Computed values

| compound | space group | case | method | remark | result |
|---|---|---|---|---|---|
| NaCuCdS2 | P3m1, trigonal | under 4.5 GPa pressure | r²SCAN+rVV10 | - | average volume per atom 18 Å³ per atom |
| SnReSSe3 | Pm, monoclinic | - | MS-PBEl | doubtful: it includes the strain energy of another functional's geometry | formation energy from the elements -0.1 eV/atom |
| SrTlO6I | P312, trigonal | - | DFT-r2SCAN | - | CBM effective mass 0.44 m_e |
| Zn2Hg2SSe3 | P3m1, trigonal | using the Cd2Hg2SSe3 cell parameters | ωB97X | - | calculated bandgap 4.6 eV |